Q: What does DFT-LDA give for Ba/Nb co-substituted HfO₂ (monoclinic, P21/c) with cation fractions of 3.12% and 6.25%, respectively (stress-free, Hf₂₉Nb₂BaO₆₄ SQS supercell, one configuration) (remark: not checked against measurements)?
A: The energy relative to the polar Pca21 phase is -40.5 meV per formula unit.

Q: What does DFT (PBEsol) give for Ho:HfO₂ in the antipolar Pbca phase, 12.5 cation% Ho, with compensating V_O on 3.12% of O sites (stress-free, Hf₂₈Ho₄O₆₂ SQS supercell, one configuration) (remark: not checked against measurements)?
A: The energy relative to the polar Pca21 phase is -2.9 meV per formula unit.

Task: estimate the HSE06 on r²SCAN+rVV10 geometries result for antipolar orthorhombic (Pbca) ZrO2 with Al on 12.5% of the cation sites and compensating vacancies on 3.12% of the O sites, with the dopants clustered on neighbouring sites (fully relaxed Zr₂₈Al₄O₆₂ supercell) (remark: not checked against measurements).
Answer: energy relative to the polar Pca21 phase 5.9 meV per formula unit

Task: estimate the DFT-LDA result for antipolar orthorhombic (Pbca) HfO2 with Li on 6.25% of the cation sites and compensating vacancies on 4.69% of the O sites (stress-free, one quasi-random Hf30Li2O61 cell) (remark: not checked against measurements).
Answer: energy relative to the polar Pca21 phase -8.8 meV per formula unit

Q: What does r2SCAN meta-GGA give for tetragonal (P42/nmc) HfO2 with Si on 6.25% of the cation sites and Ti on 6.25% of the cation sites (stress-free, one quasi-random Hf28Si2Ti2O64 cell) (remark: the same calculation in r2SCAN+rVV10 missed its lab check; the polar phase is strongly distorted; the tetragonal cell is distorted, and is tetragonal only on average)?
A: The energy relative to the polar Pca21 phase is -20.8 meV per formula unit.

Q: What does DFT (PBEsol) give for antipolar o-ZrO₂ (Pbca) with 9.38% of cation sites occupied by Sc and 9.38% by V (stress-free, Zr₂₆Sc₃V₃O₆₄ SQS supercell, one configuration) (remark: not checked against measurements)?
A: The energy relative to the polar Pca21 phase is 17.3 meV per formula unit.

Task: estimate the DFT (PBEsol) result for Ge-doped m-Hf₀.₇₅Zr₀.₂₅O₂ (P21/c), 6.25 cat% Ge (stress-free, Hf₂₃Zr₇Ge₂O₆₄ SQS supercell, one configuration) (remark: not checked against measurements).
Answer: energy relative to the polar Pca21 phase -53.2 meV per formula unit

Task: estimate the HSE06 on r²SCAN+rVV10 geometries result for antipolar orthorhombic Hf₀.₅Zr₀.₅O₂ (Pbca) with 1.56% C substitution on the anion sublattice and 1.56% compensating vacancies on the O sublattice (stress-free, Hf₁₆Zr₁₆CO₆₂ SQS supercell, one configuration) (remark: not checked against measurements).
Answer: energy relative to the polar Pca21 phase -6.6 meV per formula unit

Task: estimate the r²SCAN+rVV10 result for non-polar orthorhombic (Pbcn) Hf0.5Zr0.5O2 with Ba on 3.12% of the cation sites and W on 3.12% of the cation sites (stress-free, one quasi-random Hf15Zr15BaWO64 cell) (remark: not checked against measurements).
Answer: energy relative to the polar Pca21 phase 44.6 meV per formula unit

Task: estimate the r2SCAN meta-GGA result for antipolar o-HfO₂ (Pbca) with 6.25% of cation sites occupied by Sc and 6.25% by P (stress-free, Hf₂₈Sc₂P₂O₆₄ SQS supercell, one configuration) (remark: not checked against measurements).
Answer: energy relative to the polar Pca21 phase 10.3 meV per formula unit

Q: What does DFT-LDA give for antipolar orthorhombic (Pbca) Hf0.25Zr0.75O2 with Mg on 6.25% of the cation sites and compensating vacancies on 3.12% of the O sites (stress-free, one quasi-random Zr23Hf7Mg2O62 cell) (remark: not checked against measurements)?
A: The energy relative to the polar Pca21 phase is -12.0 meV per formula unit.

Task: estimate the DFT-LDA result for antipolar orthorhombic (Pbca) ZrO2 with Y on 6.25% of the cation sites and V on 6.25% of the cation sites (stress-free, one quasi-random Zr28Y2V2O64 cell) (remark: not checked against measurements).
Answer: energy relative to the polar Pca21 phase -3.1 meV per formula unit

Task: estimate the HSE06 on r²SCAN+rVV10 geometries result for antipolar orthorhombic Hf₀.₅Zr₀.₅O₂ (Pbca) with 3.12% C substitution on the anion sublattice and 3.12% compensating vacancies on the O sublattice (stress-free, Hf₁₆Zr₁₆C₂O₆₀ SQS supercell, one configuration) (remark: not checked against measurements).
Answer: energy relative to the polar Pca21 phase -4.1 meV per formula unit

Q: What does r²SCAN+rVV10 give for Sc/P co-substituted Hf₀.₅Zr₀.₅O₂ (monoclinic, P21/c) with cation fractions of 9.38% and 9.38%, respectively (stress-free, Hf₁₃Zr₁₃Sc₃P₃O₆₄ SQS supercell, one configuration) (remark: not checked against measurements)?
A: The energy relative to the polar Pca21 phase is -76.8 meV per formula unit.

Q: What does DFT (PBEsol) give for Ti-doped m-Hf₀.₇₅Zr₀.₂₅O₂ (P21/c), 6.25 cat% Ti (stress-free, Hf₂₃Zr₇Ti₂O₆₄ SQS supercell, one configuration) (remark: not checked against measurements)?
A: The energy relative to the polar Pca21 phase is -63.0 meV per formula unit.

Q: What does r2SCAN meta-GGA give for Si/Ce co-substituted Hf₀.₅Zr₀.₅O₂ (monoclinic, P21/c) with cation fractions of 3.12% and 3.12%, respectively (stress-free, Hf₁₅Zr₁₅SiCeO₆₄ SQS supercell, one configuration) (remark: not checked against measurements)?
A: The energy relative to the polar Pca21 phase is -46.2 meV per formula unit.

Q: What does r²SCAN+rVV10 give for Mg/Mo co-substituted ZrO₂ (monoclinic, P21/c) with cation fractions of 3.12% and 3.12%, respectively (stress-free, Zr₃₀MgMoO₆₄ SQS supercell, one configuration) (remark: not checked against measurements)?
A: The energy relative to the polar Pca21 phase is -32.6 meV per formula unit.

Task: estimate the r²SCAN+rVV10 result for Ag:HfO₂ in the antipolar Pbca phase, 6.25 cation% Ag, with compensating V_O on 4.69% of O sites (stress-free, Hf₃₀Ag₂O₆₁ SQS supercell, one configuration) (remark: not checked against measurements).
Answer: energy relative to the polar Pca21 phase -15.4 meV per formula unit

Task: estimate the DFT-LDA result for C-substituted t-phase HfO₂ (space group P42/nmc), 1.56% of anion sites C, 1.56% of O sites vacant for charge compensation (fully relaxed Hf₃₂CO₆₂ supercell) (remark: the same calculation in r2SCAN+rVV10 missed its lab check; the tetragonal cell is distorted, and is tetragonal only on average).
Answer: energy relative to the polar Pca21 phase 33.3 meV per formula unit

Task: estimate the r2SCAN meta-GGA result for P42/nmc-phase Hf₀.₅Zr₀.₅O₂ whose cation sites are 6.25% Li and whose O sites are 4.69% vacant, the vacancies compensating the dopant (stress-free, Hf₁₅Zr₁₅Li₂O₆₁ SQS supercell, one configuration) (remark: the same calculation in r2SCAN+rVV10 missed its lab check; the polar phase is strongly distorted; the tetragonal cell is distorted, and is tetragonal only on average; nearer to cubic than to tetragonal).
Answer: energy relative to the polar Pca21 phase -28.1 meV per formula unit

Q: What does DFT-LDA give for chromium-doped HfO₂, monoclinic P21/c polymorph, 12.5% cation-site substitution, 3.12% of O sites vacant as compensation (stress-free, Hf₂₈Cr₄O₆₂ SQS supercell, one configuration) (remark: not checked against measurements)?
A: The energy relative to the polar Pca21 phase is -52.5 meV per formula unit.